First-principles data

the reaction Rh(cod)(Cp)* → Rh(cyclo[CH2CH2CHCHCH2CHCHCH])(Cp)* + H* on Rh(211) precovered with 7.3 CO per nm², 1.78 nm² cell, cod: 1,5-cyclooctadiene by rev-vdW-DF2 (remark: this method missed its lab check on clean surfaces' barriers; an adsorbate's ring lies on the surface, and has nearly left its metal; the barrier may be far too high, as the path may not begin at the reactant's lowest pose) -> activation barrier relative to the adsorbed reactant 0.82 eV
reaction Ni(iPr-dad)2* → Ni(iPr-dad)* + iPr-dad* on Ni/Si-terminated NiSi(111) precovered with 0.6 iPr-dad per nm², 1.54 nm² cell, iPr-dad: 1,4-diisopropyl-1,4-diazabutadiene by r²SCAN+rVV10//rev-vdW-DF2 (remark: the same calculation in rev-vdW-DF2 missed its lab check on clean surfaces' barriers; the layer rearranges into a higher form than its reference, and a lower one may exist; DFT didn't follow the whole path) -> activation barrier relative to the adsorbed reactant 0.79 eV
the reaction CO* → C* + O* on Al/Co-terminated CoAl(110) precovered with 6.6 CO per nm², 0.91 nm² cell by optB88-vdW//rev-vdW-DF2 (remark: the same calculation in rev-vdW-DF2 missed its lab check on clean surfaces' barriers; the layer rearranges into a higher form than its reference, and a lower one may exist) -> activation barrier relative to the adsorbed reactant 1.78 eV, reverse activation energy relative to the separately adsorbed products 1.91 eV, transition-state energy relative to that on the clean surface, both referenced to the gas phase 0.40 eV
reaction N2H4* → 2 NH2* on Ir(211) precovered with 1.6 hfac per nm², 1.82 nm² cell, hfac: hexafluoroacetylacetonate by RPBE//rev-vdW-DF2 -> activation barrier relative to the adsorbed reactant 0.27 eV, reverse activation energy relative to the separately adsorbed products 2.12 eV
Rh(CH2CHCH2)(CO)2* → Rh(CH2CHCH2)(CO)* + CO* over RhAl(110) terminated by Al and Rh, CH3CH(CH2)CH3 precoverage 2.0 nm⁻², surface cell area 1.01 nm² by rev-vdW-DF2 (remark: this method missed its lab check on clean surfaces' barriers; the layer rearranges into a higher form than its reference, and a lower one may exist) -> activation barrier relative to the adsorbed reactant 0.32 eV, apparent activation energy relative to the gas-phase reactant -2.75 eV, transition-state energy relative to that on the clean surface, both referenced to the gas phase -0.08 eV
Cl loss from MoCl4* to give MoCl3* and Cl* on the Si-terminated (110) facet of Mo3Si already carrying 5.9 I adatoms per nm², surface cell area 1.35 nm² by optB88-vdW//rev-vdW-DF2 (remark: the same calculation in rev-vdW-DF2 missed its lab check on clean surfaces' barriers) -> activation barrier relative to the adsorbed reactant 0.88 eV, apparent activation energy relative to the gas-phase reactant 0.37 eV
reaction Hf(cyclo[CCHCHCHCH])Cl3* → HfCl3* + cyclo[CCHCHCHCH]* on Si-terminated HfSi(210) (axes b < c < a) by optB88-vdW//rev-vdW-DF2 (remark: the same calculation in rev-vdW-DF2 missed its lab check; an adsorbate's ring lies on the surface, and has nearly left its metal; the saddle has no imaginary mode on a rigid slab) -> activation barrier relative to the adsorbed reactant 0.28 eV
surface reaction CH3N(CH2)CH2CH2N_ads → CH2N(CH2)CH2CH2N_ads + H_ads on CoSi2(110), Co/Si termination by rev-vdW-DF2 (remark: this method missed its lab check) -> activation barrier relative to the adsorbed reactant 1.06 eV